Calculated properties

crystal; system; functional; remark; result
polar orthorhombic ZrO2 with Ge substituting for 6.25% of the cations; ε_biax = -2%, (001) film, one Zr30Ge2O64 SQS, monodomain, axes: 1 long, 3 along P (P = 0 in fluorite); r²SCAN+rVV10; -; "clamped-ion piezoelectric coefficient e33 0.65 C/m²; internal-strain contribution to the piezoelectric constant e33 -1.96 C/m²; clamped-ion elastic stiffness C33 451 GPa"
B-doped wurtzite Al0.67Sc0.33N with B on 8.33% of cation sites; (0001) film, εxx = εyy = -2%, single SQS cell (Al28Sc16B4N48), single ferroelectric domain; r²SCAN+rVV10; -; "clamped-ion piezoelectric coefficient e33 -0.57 C/m²; internal-strain contribution to the piezoelectric constant e33 2.15 C/m²; clamped-ion elastic stiffness C33 399 GPa"
Mg-Mo co-doped wurtzite GaN with 25% Mg and 8.33% Mo on the cation sites; zero stress, one Ga32Mg12Mo4N48 special quasirandom structure (SQS), single-domain; r²SCAN+rVV10; the gap is narrow, which makes responses unsure; "clamped-ion piezoelectric coefficient e33 -0.79 C/m²; internal-strain contribution to the piezoelectric constant e33 1.85 C/m²; clamped-ion elastic stiffness C33 395 GPa"
wurtzite Al0.67Sc0.33N with La on 4.17% of the cation sites; stress-free, one quasi-random Al30Sc16La2N48 cell, single domain; r²SCAN+rVV10; -; "clamped-ion piezoelectric coefficient e33 -0.53 C/m²; internal-strain contribution to the piezoelectric constant e33 3.01 C/m²; clamped-ion elastic stiffness C33 355 GPa"
Be,O-codoped wurtzite AlN with 8.33% of the cation sites occupied by Be and 8.33% of the anion sites by O; zero stress, one Al44Be4N44O4 special quasirandom structure (SQS), single-domain; r²SCAN+rVV10; -; "clamped-ion piezoelectric coefficient e33 -0.42 C/m²; internal-strain contribution to the piezoelectric constant e33 2.02 C/m²; clamped-ion elastic stiffness C33 473 GPa"
Li-Nb co-doped wurtzite GaN with 8.33% Li and 8.33% Nb on the cation sites; zero stress, one Ga40Li4Nb4N48 special quasirandom structure (SQS), single-domain; r²SCAN+rVV10; -; "clamped-ion piezoelectric coefficient e33 -0.82 C/m²; internal-strain contribution to the piezoelectric constant e33 1.68 C/m²; clamped-ion elastic stiffness C33 417 GPa"
Sc-doped wurtzite AlN with Sc on 50% of cation sites; (0001) film, εxx = εyy = -2%, single SQS cell (Al24Sc24N48), single ferroelectric domain; r²SCAN+rVV10; -; "clamped-ion piezoelectric coefficient e33 -0.56 C/m²; internal-strain contribution to the piezoelectric constant e33 3.40 C/m²; clamped-ion elastic stiffness C33 333 GPa"
polar orthorhombic (Pca21) HfO2 with Y on 6.25% of the cation sites and Nb on 6.25% of the cation sites; (001) film at +2% biaxial strain, one quasi-random Hf28Y2Nb2O64 cell, single domain, axis 1 the long one and 3 along the polarization as counted from fluorite; r²SCAN+rVV10; -; "clamped-ion piezoelectric coefficient e33 0.58 C/m²; internal-strain contribution to the piezoelectric constant e33 -2.76 C/m²; clamped-ion elastic stiffness C33 430 GPa"
Be-doped wurtzite ZnO with Be on 4.17% of cation sites; zero stress, one Zn46Be2O48 special quasirandom structure (SQS), single-domain; r²SCAN+rVV10; -; "clamped-ion piezoelectric coefficient e33 -0.68 C/m²; internal-strain contribution to the piezoelectric constant e33 1.99 C/m²; clamped-ion elastic stiffness C33 321 GPa"
In-doped wurtzite AlN with In on 8.33% of cation sites; (0001) film, εxx = εyy = +2%, single SQS cell (Al44In4N48), single ferroelectric domain; r²SCAN+rVV10; -; "clamped-ion piezoelectric coefficient e33 -0.37 C/m²; internal-strain contribution to the piezoelectric constant e33 2.20 C/m²; clamped-ion elastic stiffness C33 424 GPa"
polar orthorhombic Hf0.5Zr0.5O2 with Ti substituting for 6.25% of the cations; ε_biax = -3%, (001) film, one Hf15Zr15Ti2O64 SQS, monodomain, axes: 1 long, 3 along P (P = 0 in fluorite); r²SCAN+rVV10; functionals disagree widely; "clamped-ion piezoelectric coefficient e33 0.70 C/m²; internal-strain contribution to the piezoelectric constant e33 -1.13 C/m²"
Y-doped wurtzite Ga0.75Sc0.25N with Y on 8.33% of cation sites; zero stress, one Ga32Sc12Y4N48 special quasirandom structure (SQS), single-domain; r²SCAN+rVV10; -; "clamped-ion piezoelectric coefficient e33 -0.83 C/m²; internal-strain contribution to the piezoelectric constant e33 2.77 C/m²; clamped-ion elastic stiffness C33 354 GPa"
polar orthorhombic HfO2 with Ti substituting for 6.25% of the cations; ε_biax = +2%, (111) film, one Hf30Ti2O64 SQS, monodomain, axes: 1 long, 3 along P (P = 0 in fluorite); r²SCAN+rVV10; -; "clamped-ion piezoelectric coefficient e33 0.61 C/m²; internal-strain contribution to the piezoelectric constant e33 -2.51 C/m²; clamped-ion elastic stiffness C33 442 GPa"
Zn-Ta co-doped wurtzite AlN with 33.3% Zn and 16.7% Ta on the cation sites; zero stress, one Al24Zn16Ta8N48 special quasirandom structure (SQS), single-domain; r²SCAN+rVV10; linear only in small strains; "clamped-ion piezoelectric coefficient e33 -0.67 C/m²; internal-strain contribution to the piezoelectric constant e33 3.67 C/m²; clamped-ion elastic stiffness C33 419 GPa"
La-substituted polar orthorhombic Hf0.5Zr0.5O2 with La on 6.25% of cation sites and 1.56% of the O sites vacant to compensate it; ε_biax = -1%, (111) film, one Hf15Zr15La2O63 SQS, monodomain, axes: 1 long, 3 along P (P = 0 in fluorite); r²SCAN+rVV10; -; "clamped-ion piezoelectric coefficient e33 0.61 C/m²; internal-strain contribution to the piezoelectric constant e33 -2.28 C/m²; clamped-ion elastic stiffness C33 432 GPa"
Al-substituted polar orthorhombic HfO2 with Al on 6.25% of cation sites and 1.56% of the O sites vacant to compensate it; no applied stress, random alloy modelled by one Hf30Al2O63 SQS, single-domain, axis convention: 1 the longest axis, 3 parallel to P on the fluorite-referenced branch; r²SCAN+rVV10; -; "clamped-ion piezoelectric coefficient e33 0.55 C/m²; internal-strain contribution to the piezoelectric constant e33 -2.02 C/m²; clamped-ion elastic stiffness C33 461 GPa"